First-principles data

crystal, symmetry, case, theory, remark, result, measured
SnCSi10, "Pm, No. 6", -, PBE, -, computed bandgap energy 0.00 eV, -
ZrTiO4, Pmn21, "(100) surface, 3.9 Å film", PBE, -, ionization potential (IP) 7.56 eV, -
SnGe3AsS2Cl, "Pm, No. 6", "ultrathin sheet, 1L nanosheet", HSE06@PBE, -, computed bandgap energy 0.59 eV, -
HgCd5S6, "P3m1, No. 156", "P_S (site 1 of 6), 1/18 substitution", PET-OMat-S (machine-learned potential), -, energy of substitution 2.00 eV, -
Cu3Ni2, "R-3m, No. 166", "(10-11) surface, 6.4 Å thick layer", r2SCAN, doubtful: it includes the strain energy of another functional's geometry, surface energy σ 2.23 J m⁻², -
ZnMgO2, "P3m1, No. 156", "(11-20) surface, 8.2 Å thick layer", HSE06@PBE, -, computed bandgap energy 3.79 eV, "Mg0.5Zn0.5O (alloy): band gap 4.5 eV (film, metastable solid solution)"
SnZn2SiN4, "Pc, No. 7", -, PBE+D3(BJ), -, E_f -0.44 eV per atom, -
SiGe, "R-3m, No. 166", -, LDA, doubtful: it includes the strain energy of another functional's geometry, E_f 0.02 eV per atom, -